First-principles data

* (110) AgCuPd2 surface [P4/mmm, no. 123]: r²SCAN+rVV10 workfunction 4.94 eV
* Sc7IrMo8O32 [C2/m]: DFT (r2SCAN) shear modulus 95 GPa, Young's modulus 249 GPa
* langbeinite sulfate of potash magnesia: DFT (r2SCAN) E_form -2.12 eV per atom
* MnCsN2 [Fd-3m, no. 227]: DFT (r2SCAN) mass density 5.47 g/cm^3, formation energy ΔE_cp relative to the most competing phases 71 meV/atom, cohesive energy of the solid 3.70 eV per atom, DOS at the Fermi level 0.44 per eV per atom
* Ni2Se3O11 [Amm2, no. 38]: r²SCAN+U+rVV10 mean atomic volume 12.9 Å³/atom
* Os2W3SiC [Fd-3m, no. 227]: DFT (PBEsol) shear modulus 141 GPa, Young's modulus 374 GPa
* Pt5Pd2Ni2 [I4/mmm, no. 139]: DFT (r2SCAN) shear modulus 81 GPa, Young's modulus 217 GPa
* Li2PbTeO6 [C2]: r²SCAN+rVV10 mass density 6.15 g/cm^3, cohesive energy of the solid 4.08 eV per atom
* Cs2TeBrClF4 [P-1, no. 2]: DFT (r2SCAN) mean atomic volume 28.1 Å³/atom
* Ta3Cd4SbO14 [R-3m, no. 166]: DFT (r2SCAN) magnetization M 0.00 μB/atom
* AlMnSi [P4/nmm, no. 129]: PBEsol, with faces that a learned potential relaxed and DFT didn't nanoparticle formation energy ΔE_f at a size of 5 nm, using slab models relaxed only with a machine-learned interatomic potential -0.260 eV per atom
* MgWN2 [P63/mmc]: DFT (r2SCAN) E_form -1.07 eV per atom
* (01-11) SiSbH surface [P-3m1, no. 164]: r²SCAN+D4 γ_surf 0.25 J/m^2
* KTl3Zn2B4O10 [P1]: DFT (r2SCAN) mean atomic volume 16.2 Å³/atom
* MgZr2N3 [Immm], interstitial He: DFT (r2SCAN) binding energy for single-He insertion -3.36 eV, effective volume of one added helium atom 6.0 Å³, change in total magnetic moment of the cell on adding one He atom 0.00 Bohr magnetons
* (100) InAc3N surface [Pm-3m, no. 221]: DFT (r2SCAN) γ_surf 0.71 J/m^2
* Ta3AlAg3LaO12 [R-3c, no. 167]: DFT (r2SCAN) magnetization M 0.00 μB/atom
* ScWO6H3 [P63, no. 173]: r²SCAN+rVV10 mean atomic volume 11.6 Å³/atom
* Al10Co8Li5Na [P4mm, no. 99]: DFT (r2SCAN) Wulff-averaged surface energy 0.54 J/m^2, fractional area of the dominant set of symmetry-equivalent faces on the Wulff polyhedron 76 %, equilibrium crystal shape (ECS) flatness 5.96, particle elongation (Gibbs–Wulff construction) 1, ECS sphericity 0.57, 5 nm particle formation energy -0.255 eV per atom
* Rh17Nb4Te4 [C222, no. 21]: DFT (r2SCAN) E_form -0.49 eV per atom
* SnSi5 [C2/m, no. 12]: r²SCAN+rVV10 magnetization M 0.00 μB/atom
* Cs4Bi2O5 [C2/m], (111) surface: r²SCAN+rVV10 γ_surf 0.26 J/m^2
* NaGe2SiP3 [Pmc21, no. 26]: DFT (r2SCAN) magnetization M 0.00 μB/atom
* In2Na2SiSe6 [Cc, no. 9]: r²SCAN+rVV10 mass density 4.20 g/cm^3, formation energy ΔE_cp relative to the most competing phases -12 meV/atom, cohesive energy of the solid 3.48 eV per atom